[PET-OMat-S (machine-learned potential)] B2LuO6Sc (R-3, No. 148), -0.5% [0001] uniaxial strain: volume = 10.8 Å³/atom